Calculated properties

r²SCAN run on a-In–Ga–Zn–O with cation ratio In:Ga:Zn = 1:1:2, O atom (bonded to 1 In, 1 Ga and 2 Zn; 2.77 Å from the defect) at an O vacancy (charge 0; the missing O was bonded to 1 In and 3 Zn; nearest metals In at 1.6 Å, Zn at 1.8 Å, Zn at 2.3 Å, Zn at 2.4 Å and Ga at 3.6 Å) (remark: such values missed their lab check; a learned potential made the glass) finished: ¹⁷O NMR quadrupolar coupling parameter C_Q = 3.58 MHz, quadrupolar asymmetry = 0.20
LAK on r2SCAN geometries run on amorphous InGaZnO4 of low density (5.53 g/cm³), O atom (bonded to 3 In and 1 Ga; 3.03 Å from the defect) at an O vacancy (charge 0; the missing O was bonded to 4 In; nearest metals In at 2.0 Å, In at 2.1 Å, In at 2.5 Å, In at 2.5 Å and Ga at 3.5 Å) (remark: such values missed their lab check; a learned potential made the glass) finished: ¹⁷O NMR quadrupolar coupling parameter C_Q = -2.34 MHz
r²SCAN run on a-In–Ga–Zn–O with cation ratio In:Ga:Zn = 1:3:2, O atom (bonded to 1 In and 2 Ga; 2.82 Å from the defect) at interstitial H (charge -1; as H on metal; nearest metals Zn at 1.8 Å, In at 1.9 Å, Ga at 2.7 Å, In at 3.2 Å and Ga at 3.2 Å) (remark: such values missed their lab check; a learned potential made the glass; usually not the lowest form at this charge) finished: ¹⁷O NMR quadrupolar coupling parameter C_Q = -5.26 MHz, quadrupolar asymmetry = 0.66
r²SCAN run on amorphous In-Zn oxide (In:Zn = 1:1), O atom (bonded to 4 In at 2.16 to 2.31 Å), defect-free, quenched sample 3 (remark: such values missed their lab check; a learned potential made the glass) finished: ¹⁷O NMR quadrupolar coupling parameter C_Q = 1.57 MHz, quadrupolar asymmetry = 0.45
HSE06 on r2SCAN geometries run on a-In–Ga–Zn–O with cation ratio In:Ga:Zn = 2:1:1, O atom (bonded to 2 In, 1 Ga and 1 Zn; 3.48 Å from the defect) at an O vacancy (charge +2; the missing O was bonded to 1 In, 1 Ga and 2 Zn; nearest metals Zn at 1.9 Å, Ga at 2.0 Å, In at 2.0 Å, Zn at 2.7 Å and Zn at 3.7 Å) (remark: such values missed their lab check; a learned potential made the glass; includes a lasting rearrangement of the glass) finished: ¹⁷O NMR quadrupolar coupling parameter C_Q = -2.21 MHz
HSE06 on r2SCAN geometries run on non-crystalline In-Zn oxide of metal composition In:Zn = 5:1, O atom (bonded to 3 In and 1 Zn; 2.96 Å from the defect) at an O vacancy (charge 0; the missing O was bonded to 3 In; nearest metals In at 1.9 Å, In at 2.5 Å, In at 2.5 Å, In at 3.1 Å and In at 3.3 Å) (remark: such values missed their lab check; a learned potential made the glass; it may ionize in a larger cell; the sign means little, as η is near 1) finished: ¹⁷O NMR quadrupolar coupling parameter C_Q = -3.59 MHz
r²SCAN run on amorphous In-Ga-Zn oxide (In:Ga:Zn = 4:2:3), O atom (bonded to 4 In; 3.88 Å from the defect) at an O vacancy holding two H (charge +2; as one H on metal and a hydroxyl; the missing O was bonded to 4 In; nearest metals In at 2.1 Å, In at 2.3 Å, In at 2.6 Å, In at 2.6 Å and In at 3.3 Å) (remark: such values missed their lab check; a learned potential made the glass) finished: ¹⁷O NMR quadrupolar coupling parameter C_Q = 3.26 MHz, quadrupolar asymmetry = 0.65
r2SCAN with semicore states run on non-crystalline In-Ga oxide of metal composition In:Ga = 3:1, O atom (bonded to 2 In and 1 Ga at 1.85 to 2.21 Å), quenched sample no. 1, free of defects (remark: such values missed their lab check; a learned potential made the glass) finished: ¹⁷O NMR quadrupolar coupling parameter C_Q = 4.38 MHz
LAK on r2SCAN geometries run on a-In–Ga–Zn–O with cation ratio In:Ga:Zn = 2:1:2, O atom (bonded to 3 In and 1 Zn at 1.95 to 2.26 Å), quenched sample no. 2, free of defects (remark: such values missed their lab check; a learned potential made the glass) finished: ¹⁷O NMR quadrupolar coupling parameter C_Q = 1.79 MHz
HSE06 on r2SCAN geometries run on amorphous In-Ga-Zn oxide (In:Ga:Zn = 3:1:2), O atom (bonded to 2 In and 1 Zn; 2.78 Å from the defect) at interstitial H (charge -1; as H on metal; nearest metals Zn at 1.8 Å, In at 1.9 Å, Zn at 2.5 Å, In at 2.7 Å and Ga at 3.3 Å) (remark: such values missed their lab check; a learned potential made the glass; usually not the lowest form at this charge; includes a lasting rearrangement of the glass) finished: ¹⁷O NMR quadrupolar coupling parameter C_Q = 4.53 MHz
HSE06 on r2SCAN geometries run on amorphous In2O3, O atom (bonded to 4 In at 2.18 to 2.34 Å), defect-free, quenched sample 3 (remark: such values missed their lab check; a learned potential made the glass) finished: ¹⁷O NMR quadrupolar coupling parameter C_Q = 2.14 MHz
r²SCAN run on a-In–Ga–Zn–O with cation ratio In:Ga:Zn = 5:1:6, O atom (bonded to 1 In, 1 Ga and 2 Zn; 3.17 Å from the defect) at an O vacancy holding one H (charge +1; as H on metal; the missing O was bonded to 1 In, 1 Ga and 2 Zn; nearest metals Zn at 1.9 Å, In at 2.0 Å, Ga at 2.9 Å, Zn at 3.5 Å and Zn at 3.6 Å) (remark: such values missed their lab check; a learned potential made the glass; includes a lasting rearrangement of the glass) finished: ¹⁷O NMR quadrupolar coupling parameter C_Q = 2.77 MHz, quadrupolar asymmetry = 0.89
r²SCAN run on amorphous In-Ga-Zn oxide (In:Ga:Zn = 5:1:3), O atom (bonded to 3 In and 1 Zn; 3.99 Å from the defect) at interstitial H (charge -1; as H on metal; nearest metals In at 1.9 Å, In at 1.9 Å, In at 2.5 Å, In at 2.8 Å and Zn at 3.3 Å) (remark: such values missed their lab check; a learned potential made the glass; usually not the lowest form at this charge) finished: ¹⁷O NMR quadrupolar coupling parameter C_Q = 2.81 MHz, quadrupolar asymmetry = 0.73
LAK on r2SCAN geometries run on a-In–Ga–Zn–O with cation ratio In:Ga:Zn = 1:1:4, O atom (of a hydroxyl; neighbours Zn at 1.94 Å (which has 4 O), In at 2.06 Å (3 O); H at 1.015 Å; 1.01 Å from the defect) at interstitial H (charge -1; as a hydroxyl; nearest metals Zn at 2.2 Å, Zn at 2.3 Å, In at 2.5 Å, Zn at 2.7 Å and Zn at 2.9 Å) (remark: such values missed their lab check; a learned potential made the glass; metals trap two of the electrons, and in HSE06 such forms are almost never as stable as charge +1; includes a lasting rearrangement of the glass) finished: ¹⁷O NMR quadrupolar coupling parameter C_Q = 4.67 MHz, quadrupolar asymmetry = 0.47
r²SCAN run on non-crystalline Ga-Zn oxide of metal composition Ga:Zn = 2:1, O atom (bonded to 1 Ga and 2 Zn; 3.12 Å from the defect) at interstitial H (charge +1; as a hydroxyl; nearest metals Ga at 2.4 Å, Zn at 2.5 Å, Zn at 2.5 Å, Ga at 2.7 Å and Ga at 2.8 Å) (remark: such values missed their lab check; a learned potential made the glass) finished: ¹⁷O NMR quadrupolar coupling parameter C_Q = 5.62 MHz, quadrupolar asymmetry = 0.36
r2SCAN with semicore states run on a-In–Ga–Zn–O with cation ratio In:Ga:Zn = 10:1:1, O atom (bonded to 3 In and 1 Zn at 2.04 to 2.26 Å), quenched sample no. 4, free of defects (remark: such values missed their lab check; a learned potential made the glass) finished: ¹⁷O NMR quadrupolar coupling parameter C_Q = 1.67 MHz